DFT results

pristine (0001) facet of Ru, ordered monolayer of the carboxylic acid C12H24O2 (R-COOH → RCOO* + ½ H2, R = undecyl), packing density 3.97 molecules/nm², 1 per supercell by r2SCAN+rVV10 on rev-vdW-DF2 geometries (remark: this kind of calculation missed its lab check; such changes were mostly too negative) → change in work function on coating -1.53 eV
the reaction SiClF3* → SiF3* + Cl* on Si-terminated NiSi2(111) by harmonic transition-state theory on r2SCAN+rVV10//rev-vdW-DF2 (remark: the same calculation in rev-vdW-DF2 missed its lab check on barriers) → log10 of the forward rate constant in s⁻¹ (200 °C) 3.7, log10 of the forward rate constant in s⁻¹ (300 °C) 5.2, log10 of the forward rate constant in s⁻¹ (400 °C) 6.2, log10 of the backward rate constant in s⁻¹ (300 °C, per site at unit coverages) -2.5, log10 of the reaction probability per collision from the gas (300 °C) -8.3
a-HfO2/a-SiO2 MIM structure (TiN(001) electrodes, added O dose of 1.7 × 10¹⁴ atoms/cm²), Si atom (bonded to 3 O at 1.60 to 1.61 Å and 1 F at 1.63 Å; bonded to the added F; 3.6 Å into the amorphous SiO2 from the electrode's outer plane) at F on O's site (2.1 Å into the amorphous SiO2 from the electrode's outer plane) in a stack by LAK ΔSCF on r2SCAN geometries (remark: atoms' shifts narrowly missed their lab check; one small model of the interface; the oxide's binding energies are probably too high) → core-level Si 2p binding energy (from the Fermi level, calibrated to one measured line) 104.57 eV
the gas-phase dissociative ionization e⁻ + HfCpMe2 → HfCpMe + CH3⁺ + 2 e⁻ by r2SCAN-D4//ωB97X-D3(BJ) (remark: not checked against measurements) → thermochemical threshold energy at 0 K 13.22 eV
H_O (one H on an O site) in amorphous In-Ga-Zn oxide with In:Ga:Zn = 3:1:1, defect charge state -1, H environment: 3 bonded In (1.84, 1.97, 2.38 Å), nearest O (2.35 Å) by r²SCAN (remark: a learned potential made the glass; this method's wavenumbers just missed their lab check) → highest harmonic wavenumber of H 1426 cm-1, Bader charge of H -0.45 e
the gas-phase dissociation AuMe(NH3)⁺ → AuMe⁺ + NH3 by ωB97M-V//ωB97X-D3(BJ) (remark: not checked against measurements) → dissociation energy at 0 K 2.23 eV
hydrogenated amorphous silicon carbonitride (SiCN:H) with 39% H (modelled as Si36N22C28H54), one triplet O2 molecule, at one cell's bottleneck, centred 2.02 Å from the nearest atom of the undisturbed glass, closest contact O to H 2.09 Å by PBE0-D3(BJ) on r2SCAN+rVV10 geometries (remark: not checked against measurements; the glass is a bond-switching model; the search can miss sites where the gas takes an electron or reacts) → barrier to permeation (highest point of the easiest path through the glass, relative to the free gas) 0.29 eV, barrier to diffusion (highest point of the easiest path through the glass, relative to the lowest site) 0.39 eV
amorphous In-Ga-Zn oxide (In:Ga:Zn = 1:1:4), O atom (neighbours Zn at 1.90 Å (which has 3 O), Ga at 1.93 Å (5 O), In at 2.16 Å (4 O); 2.15 Å from the defect) at an O vacancy (charge +2; the missing O was bonded to 1 In and 3 Zn; nearest metals In at 1.6 Å, Zn at 2.5 Å, Zn at 2.5 Å, Zn at 2.7 Å and Ga at 3.0 Å) by r²SCAN (remark: not checked against measurements; a learned potential made the glass; without the cell's charged background, about 0.2 eV higher per unit of positive charge; with the core hole its sign may differ) → initial-state O 1s binding-energy shift (relative to its element's mean in the defect-free film) 0.51 eV, initial-state O 1s binding-energy shift (relative to the same atom without the defect) 0.86 eV
hydroxylated α-Al2O3(0001), with 15.3 bridging OH per nm², band of the antisymmetric Hf-O stretch of O bonded to two Al and Hf (mixed with the skeletal bend at Al bonded to six O; one mode per cell) at the reacting site after the step O-H* + O-HfCl3* → (O)2HfCl2* + HCl (earlier: HfCl4 binds at O-H and loses Cl as HCl), 1.4 nm² cell by rev-vdW-DF2 (remark: not checked against measurements; the product may have lower forms; less sure, as it couples to atoms that were held) → infrared intensity (per cell, field normal to the surface) 21 km/mol
vacant O site near the boundary between non-crystalline Al2O3 and non-crystalline In3GaZn2O8, 5.4 Å from interface 1 in a-In3GaZn2O8, coordinated by 3 In and 1 Zn by HSE06 (remark: one site in one model; one charge is only metastable; the glass itself may hold the carrier; not converged with the cell's size; a charge may be bound only by the small cell; this method missed its lab check; includes rebonding) → vertical level above valence band of amorphous In3GaZn2O8 (charge 0 to +1) 1.00 eV, relaxation energy after the vertical transition (charge 0 to +1) 1.33 eV, mass-weighted displacement ΔQ between the charge states (+1/0) 14.3 amu^½ Å
germanium-I, interstitial Mo atom, under the most favourable growth conditions for the dopant, Δμ_Mo = -0.43 eV relative to the elemental phase by r2SCAN with HSE06 band edges (remark: an unsure finite-size correction; a lower state may be missing; the defect may not keep this charge in a larger cell; not checked against measurements) → formation energy with Fermi level at valence band top (charge +3) 4.60 eV
Si(111), with one H on each top Si atom, etch step (*Si)3Si• + CH3F(g) → (*Si)3SiF + CH3(g) (the dangling bond taking F from CH3F), 1.15 nm² cell by HSE06-D3(BJ)//r2SCAN+rVV10 with a ωB97M-V cluster correction (remark: r2SCAN+rVV10 missed its lab check on barriers; semilocal DFT tends to lower or remove radicals' barriers) → activation barrier (from the adsorbed state) 0.99 eV, transition-state energy (relative to the separated reactants) 0.85 eV, reverse barrier (from the adsorbed products) 1.91 eV, overall barrier (largest rise from any state to a later one, desorption included) 0.99 eV
LiTaO3 in R3c, LiNbO3-type structure, in tension along [10-11], other stresses relaxed by r²SCAN → true tensile stress (at 1% tensile strain) 2.32 GPa, true tensile stress (at 2.5% tensile strain) 5.66 GPa, true tensile stress (at 5% tensile strain) 10.4 GPa, true tensile stress (at 7.5% tensile strain) 13.4 GPa, true tensile stress (at 8.8% tensile strain) 13.6 GPa, true tensile stress (at 10% tensile strain) 13.7 GPa
gaseous Ru(chd)(CO)⁺, doublet, cation of: carbonyl(1,3-cyclohexadiene)ruthenium by ωB97X-D3(BJ) → zero-point energy 3.664 eV
gas-phase dissociation In(acac)3 → In(acac)2 + acac, acac: acetylacetonato by ωB97M-V//ωB97X-D3(BJ) (remark: not checked against measurements) → bond dissociation energy at 0 K 3.86 eV
vacant O site near the boundary between non-crystalline ZrO2 and non-crystalline SiO2, at a depth of 2.7 Å in amorphous ZrO2 from interface 1, 3-fold coordinated by Zr by TASK (remark: one site in one model; the glass itself may hold the carrier; includes a wider rearrangement of the stack; not converged with the cell's size; a lower structure may be missing; the same calculation in HSE06 missed its lab check) → transition level above valence band of amorphous ZrO2 (+2/+1) 3.98 eV
amorphous In-Ga-Zn oxide (In:Ga:Zn = 1:4:1), Ga atom (bonded to 4 O; 2.77 Å from the defect) at an O vacancy (charge +2; the missing O was bonded to 1 In and 2 Ga; nearest metals In at 2.2 Å, Ga at 2.7 Å, Ga at 2.8 Å, In at 3.3 Å and Ga at 3.5 Å) by LAK on r2SCAN geometries (remark: such values missed their lab check; a learned potential made the glass) → quadrupole coupling C_Q of ⁷¹Ga 43.3 MHz
tetragonal hafnium(IV) silicate in I4_1/amd, #141, complex of a N dopant on an O site and an interstitial H atom, charge +1, spin 1/2, about C1 symmetry, nucleus: Hf with 7 O at 2.04 to 2.30 Å, 1 N at 2.23 Å and 1 H at 2.55 Å, 2.23 Å from the atom with the most spin by r2SCAN on HSE06 geometries (remark: this charge is never the stable one; the isotropic part lacks core polarization) → isotropic ¹⁷⁷Hf hyperfine coupling a -16.4 MHz, axial ¹⁷⁷Hf hyperfine coupling b (A∥ = a + 2b) -0.31 MHz
aqueous conversion of [Mn(H2PO4)(H2O)5]⁺ (octahedral, sextet, ligand bound by 1 phosphoryl O, protonated at phosphoryl O ×2) to [Mn(H2PO4)(H2O)4]⁺ (trigonal bipyramidal, sextet, ligand bound by 1 phosphoryl O, protonated at phosphoryl O ×2), balanced by liquid water; ligand, in any protonation state: phosphate by ωB97M-V/SMD//B3LYP-D4 with no outer waters (remark: not checked against measurements) → standard Gibbs energy change at 25 °C 18.7 kJ/mol
gas-phase dissociation In(OMe)3 → In(OMe)2 + OCH3 by ωB97M-V//ωB97X-D3(BJ) (remark: not checked against measurements) → bond dissociation energy at 0 K 2.79 eV
rutile SnO2 in P42/mnm, B on O's site by r2SCAN with HSE06 band edges (remark: an unsure finite-size correction; the host's gap may be too narrow; the carriers probably lie mostly on the host's atoms) → transition level above valence band (+5/+3) 1.45 eV, transition level below conduction band (+5/+3) 1.40 eV
polar orthorhombic (Pca21) HfO2 with Al on 3.12% of the cation sites, Sc on 3.12% of the cation sites and compensating vacancies on 1.56% of the O sites, stress-free, one quasi-random Hf30AlScO63 cell, uniform polarization reversal through the tetragonal structure by r2SCAN+rVV10 → mean travel of the anions relative to the cations 0.536 Å, effective charge of an anion over its travel -1.93 e
first intermediate in the aqueous cleavage of the Si-H bond of SiF3-H by F⁻, 3 further explicit waters, etchant at 1 mol/L, associative path; at this point: adduct by ωB97M-V/SMD//B3LYP-D4 → Si-H Wiberg bond order (bond to the leaving group) 0.83, intrinsic atomic orbital charge on the central Si 1.80 e, intrinsic atomic orbital charge on the leaving H -0.24 e
anatase TiO2:Te (1 Te_Ti per 8 f.u.), stress-free, space group Cm by PBEsol (remark: not checked against measurements) → theoretical band gap 0.8 eV
bare W(110), bis(diethylamino)silane adsorbed on a full inhibitor layer of (dimethylamino)trimethylsilane (bound by SiMe3(NMe2) → SiC5H14N* + ½ H2; 2.0 per nm²), 1.48 nm² cell by transition-state theory on r2SCAN+rVV10 (remark: not checked against measurements; it binds more strongly between the inhibitors; rates may be too high at low temperature; with estimated vibrations) → log10 of the rate constant of molecular desorption in s⁻¹ (150 °C) 12.6
organosilica glass (SiCOH) with equimolar CH3 and Si (model composition Si22C22O33H66), one HF molecule, at the migration bottleneck of one glass model, centred 1.2 Å from the nearest atom before gas insertion, tightest contact 1.58 Å from guest H to host O by transition-state theory on r2SCAN+rVV10 (remark: not checked against measurements; the glass is a bond-switching model; may hold only below about 10^3 Pa; one of the path's saddles is unconfirmed, so the barrier may be too low; a lower path may be missing; uncertain by an order of magnitude or more; a real film may be far more permeable) → log10 of the permeability in mol/(m s Pa) (that cell's, dilute gas, 25 °C) -12.0
a-Al2O3 on a-InGaZnO4, added F atom (bonded to 2 Al at 1.76 to 1.98 Å with an angle of 113°; 4.2 Å into the amorphous Al2O3 from the interface) at an O vacancy with added 2 F (charge 0; 5.6 Å into the amorphous Al2O3 from the interface) in a stack by r2SCAN ΔSCF on HSE06 geometries (remark: atoms' shifts narrowly missed their lab check; one small model of the interface) → core-level F 1s binding energy (from the valence band maximum of amorphous InGaZnO4, calibrated to one measured line) 684.10 eV
electron-induced dipolar dissociation of gaseous CoOI into I⁻ and CoO⁺ by r2SCAN-D4//ωB97X-D3(BJ) (remark: not checked against measurements) → thermochemical threshold energy at 0 K 8.68 eV
amorphous indium gallium zinc oxide with an atomic ratio of In:Ga:Zn = 1:3:2, O atom (of a hydroxyl; neighbours Ga at 1.94 Å (which has 5 O), Ga at 2.00 Å (5 O); H at 0.971 Å; 0.97 Å from the defect) at an O vacancy holding two H (charge +2; as one H on metal and a hydroxyl; the missing O was bonded to 1 In, 1 Ga and 2 Zn; nearest metals Ga at 1.7 Å, Zn at 2.1 Å, Zn at 2.3 Å, In at 2.8 Å and Ga at 3.5 Å) by HSE06 ΔSCF on r2SCAN geometries (remark: a learned potential made the glass; without the cell's charged background, about 0.2 eV higher per unit of positive charge) → core-level O 1s binding-energy shift (relative to its element's mean in the defect-free film) 2.18 eV
the reaction SiHI* → SiH* + I* on Mo(321) by harmonic transition-state theory on optB88-vdW//rev-vdW-DF2 (remark: the same calculation in rev-vdW-DF2 missed its lab check on barriers; the saddle is mainly another motion than the bond's breaking) → log10 of the forward rate constant in s⁻¹ (200 °C) 11.0, log10 of the forward rate constant in s⁻¹ (300 °C) 11.2, log10 of the forward rate constant in s⁻¹ (400 °C) 11.4, log10 of the backward rate constant in s⁻¹ (300 °C, per site at unit coverages) -5.8
SiMeCl3 adsorbed on α-quartz SiO2(0001) with 9.7 geminal silanols per nm², molecularly adsorbed at 0.70 per nm² by ωB97M-V//r2SCAN+rVV10 (remark: the same calculation in r2SCAN+rVV10 missed its lab check) → adsorption energy (negative if bound) -0.41 eV
the reaction PF2* → PF* + F* on Co/Si-terminated CoSi(100) by harmonic transition-state theory on optB88-vdW//rev-vdW-DF2 (remark: the same calculation in rev-vdW-DF2 missed its lab check on barriers) → log10 of the forward rate constant in s⁻¹ (200 °C) 10.0, log10 of the forward rate constant in s⁻¹ (300 °C) 10.6, log10 of the forward rate constant in s⁻¹ (400 °C) 11.0, log10 of the backward rate constant in s⁻¹ (300 °C, per site at unit coverages) 5.9